- tetragonal C1 Cs1 N1 Se1 in P4/nmm, gap: HSE06: the Bethe-Salpeter equation (on r2SCAN's bands) lowest singlet exciton binding energy from the Bethe–Salpeter equation 1.849 eV, energy offset ΔE of the lowest optically bright exciton from the lowest singlet state 1089 meV, ΔE_ST 628.7 meV
- NiAs-type BaO in P6_3/mmc: the Bethe-Salpeter equation (on r2SCAN's bands) lowest singlet exciton binding energy from the Bethe–Salpeter equation 0.371 eV, energy offset ΔE of the lowest optically bright exciton from the lowest singlet state 25 meV, total oscillator strength f_tot of the first bright exciton 0.67 per nm³, oscillator strength of the first bright exciton along its strongest polarization direction 2.0 per nm³, ΔE_ST 17.5 meV; vs experiment: BaO (Fm-3m): exciton binding energy 56 meV
- rhombohedral Al2 N3 Sc1 in R3m: the Bethe-Salpeter equation (on r2SCAN's bands) lowest singlet exciton binding energy from the Bethe–Salpeter equation 0.507 eV, energy offset ΔE of the lowest optically bright exciton from the lowest singlet state 63 meV, energy difference ΔE between the first non-dark singlet state and the lowest singlet state 63 meV, total oscillator strength f_tot of the first bright exciton 2.08 per nm³, oscillator strength of the first bright exciton along its strongest polarization direction 3.1 per nm³, ΔE_ST 80.8 meV
- GeBrCl in P3m1: the Bethe-Salpeter equation (on r2SCAN's bands) lowest singlet exciton binding energy from the Bethe–Salpeter equation 0.244 eV, ΔE_ST 303.7 meV
- orthorhombic Cl3 Cu1 K2 in Pnma: the Bethe-Salpeter equation (on r2SCAN's bands) lowest singlet exciton binding energy from the Bethe–Salpeter equation 1.145 eV, energy offset ΔE of the lowest optically bright exciton from the lowest singlet state 5 meV, energy difference ΔE between the first non-dark singlet state and the lowest singlet state 5 meV, total oscillator strength f_tot of the first bright exciton 0.48 per nm³, oscillator strength of the first bright exciton along its strongest polarization direction 1.4 per nm³, ΔE_ST 284.8 meV
- K3IF2 in P-3m1: the Bethe-Salpeter equation (on r2SCAN's bands) lowest singlet exciton binding energy from the Bethe–Salpeter equation 0.721 eV, ΔE_ST 45.9 meV
- cubic Ag1 Cl6 Cs2 Sc1 in Fm-3m: the Bethe-Salpeter equation (on r2SCAN's bands) lowest singlet exciton binding energy from the Bethe–Salpeter equation 0.991 eV, energy offset ΔE of the lowest optically bright exciton from the lowest singlet state 40 meV, total oscillator strength f_tot of the first bright exciton 0.71 per nm³, ΔE_ST 211.8 meV
- vacancy-ordered double perovskite Rb2PtBr6 in Fm-3m: the Bethe-Salpeter equation (on r2SCAN's bands) lowest singlet exciton binding energy from the Bethe–Salpeter equation 0.792 eV, ΔE_ST 273.8 meV
- hexagonal Ba1 C1 O3 in P6_3mc, gap: HSE06: the Bethe-Salpeter equation (on r2SCAN's bands) lowest singlet exciton binding energy from the Bethe–Salpeter equation 2.139 eV, energy offset ΔE of the lowest optically bright exciton from the lowest singlet state 1573 meV, total oscillator strength f_tot of the first bright exciton 0.84 per nm³, oscillator strength of the first bright exciton along its strongest polarization direction 1.3 per nm³, ΔE_ST 227.3 meV
- brannerite-type ThTi2O6: the Bethe-Salpeter equation (on r2SCAN's bands) lowest singlet exciton binding energy from the Bethe–Salpeter equation 0.812 eV, energy offset ΔE of the lowest optically bright exciton from the lowest singlet state 93 meV, energy difference ΔE between the first non-dark singlet state and the lowest singlet state 93 meV, total oscillator strength f_tot of the first bright exciton 1.86 per nm³, oscillator strength of the first bright exciton along its strongest polarization direction 5.6 per nm³, ΔE_ST 46.8 meV
- trigonal Br6 Cu2 Zr1 in P-3: the Bethe-Salpeter equation (on r2SCAN's bands) lowest singlet exciton binding energy from the Bethe–Salpeter equation 0.648 eV, energy offset ΔE of the lowest optically bright exciton from the lowest singlet state 0.000 meV, total oscillator strength f_tot of the first bright exciton 0.79 per nm³, ΔE_ST 38.0 meV
- orthorhombic Cl3 Rb1 in Pnma: the Bethe-Salpeter equation (on r2SCAN's bands) lowest singlet exciton binding energy from the Bethe–Salpeter equation 2.570 eV, energy offset ΔE of the lowest optically bright exciton from the lowest singlet state 1646 meV, energy difference ΔE between the first non-dark singlet state and the lowest singlet state 921 meV, total oscillator strength f_tot of the first bright exciton 0.15 per nm³, oscillator strength of the first bright exciton along its strongest polarization direction 0.4 per nm³, ΔE_ST 663.2 meV
- tetragonal Li4 Na2 S3 in I4/mmm: the Bethe-Salpeter equation (on r2SCAN's bands) lowest singlet exciton binding energy from the Bethe–Salpeter equation 0.515 eV, energy offset ΔE of the lowest optically bright exciton from the lowest singlet state 0.000 meV, energy difference ΔE between the first non-dark singlet state and the lowest singlet state 0.000 meV, total oscillator strength f_tot of the first bright exciton 1.40 per nm³, oscillator strength of the first bright exciton along its strongest polarization direction 2.1 per nm³
- cubic Ba3 Cl2 In2 O5 in I2_13, gap: G0W0: the Bethe-Salpeter equation (on r2SCAN's bands) lowest singlet exciton binding energy from the Bethe–Salpeter equation 0.628 eV, energy offset ΔE of the lowest optically bright exciton from the lowest singlet state 87 meV, energy difference ΔE between the first non-dark singlet state and the lowest singlet state 0.000 meV, total oscillator strength f_tot of the first bright exciton 2.27 per nm³, oscillator strength of the first bright exciton along its strongest polarization direction 2.3 per nm³, ΔE_ST 235.2 meV
- GaN5S5Cl4 in P1: the Bethe-Salpeter equation (on r2SCAN's bands) lowest singlet exciton binding energy from the Bethe–Salpeter equation 1.018 eV, energy offset ΔE of the lowest optically bright exciton from the lowest singlet state 342 meV, total oscillator strength f_tot of the first bright exciton 1.86 per nm³, oscillator strength of the first bright exciton along its strongest polarization direction 5.6 per nm³, lowest-exciton singlet-triplet energy gap ΔE_ST 732.4 meV
- monoclinic F6 H1 Li1 Si1 in C2/c, gap: G0W0: the Bethe-Salpeter equation (on r2SCAN's bands) lowest singlet exciton binding energy from the Bethe–Salpeter equation 2.212 eV, energy offset ΔE of the lowest optically bright exciton from the lowest singlet state 609 meV, energy difference ΔE between the first non-dark singlet state and the lowest singlet state 609 meV, total oscillator strength f_tot of the first bright exciton 0.48 per nm³, oscillator strength of the first bright exciton along its strongest polarization direction 1.5 per nm³, ΔE_ST 184.8 meV
- Cs2SnP2O7 in P4bm, gap: G0W0: the Bethe-Salpeter equation (on r2SCAN's bands) lowest singlet exciton binding energy from the Bethe–Salpeter equation 0.985 eV, energy offset ΔE of the lowest optically bright exciton from the lowest singlet state 346 meV, energy difference ΔE between the first non-dark singlet state and the lowest singlet state 346 meV, total oscillator strength f_tot of the first bright exciton 1.21 per nm³, oscillator strength of the first bright exciton along its strongest polarization direction 3.6 per nm³, ΔE_ST 691.4 meV
- Cs2ZnBr4 in Pnma: the Bethe-Salpeter equation (on r2SCAN's bands) lowest singlet exciton binding energy from the Bethe–Salpeter equation 0.803 eV, energy offset ΔE of the lowest optically bright exciton from the lowest singlet state 0.000 meV, energy difference ΔE between the first non-dark singlet state and the lowest singlet state 0.000 meV, total oscillator strength f_tot of the first bright exciton 1.42 per nm³, oscillator strength of the first bright exciton along its strongest polarization direction 4.2 per nm³, ΔE_ST 318.9 meV
- rhombohedral Ag1 F6 Na2 Tl1 in R3: the Bethe-Salpeter equation (on r2SCAN's bands) lowest singlet exciton binding energy from the Bethe–Salpeter equation 1.618 eV, energy offset ΔE of the lowest optically bright exciton from the lowest singlet state 787 meV, total oscillator strength f_tot of the first bright exciton 0.13 per nm³, ΔE_ST 316.4 meV
- GaH2(NH2) in Amm2: the Bethe-Salpeter equation (on r2SCAN's bands) lowest singlet exciton binding energy from the Bethe–Salpeter equation 0.616 eV, energy difference ΔE between the first non-dark singlet state and the lowest singlet state 616 meV
- rhombohedral O4 Ru1 in R3c: the Bethe-Salpeter equation (on r2SCAN's bands) lowest singlet exciton binding energy from the Bethe–Salpeter equation 1.985 eV, energy offset ΔE of the lowest optically bright exciton from the lowest singlet state 398 meV, energy difference ΔE between the first non-dark singlet state and the lowest singlet state 398 meV, total oscillator strength f_tot of the first bright exciton 0.30 per nm³, oscillator strength of the first bright exciton along its strongest polarization direction 0.5 per nm³, ΔE_ST 671.1 meV
- rhombohedral F3 Sn1 in R-3: the Bethe-Salpeter equation (on r2SCAN's bands) lowest singlet exciton binding energy from the Bethe–Salpeter equation 0.966 eV, energy offset ΔE of the lowest optically bright exciton from the lowest singlet state 0.000 meV, total oscillator strength f_tot of the first bright exciton 2.64 per nm³, ΔE_ST 774.7 meV
- ZnC2PH6Cl in Cmc21: the Bethe-Salpeter equation (on r2SCAN's bands) lowest singlet exciton binding energy from the Bethe–Salpeter equation 1.017 eV, energy offset ΔE of the lowest optically bright exciton from the lowest singlet state 0.000 meV, energy difference ΔE between the first non-dark singlet state and the lowest singlet state 0.000 meV, total oscillator strength f_tot of the first bright exciton 2.69 per nm³, oscillator strength of the first bright exciton along its strongest polarization direction 8.1 per nm³, ΔE_ST 206.3 meV
- monoclinic Na3 Nb1 O4 in C2/m, gap: G0W0: the Bethe-Salpeter equation (on r2SCAN's bands) lowest singlet exciton binding energy from the Bethe–Salpeter equation 1.859 eV, energy difference ΔE between the first non-dark singlet state and the lowest singlet state 194 meV, ΔE_ST 496.3 meV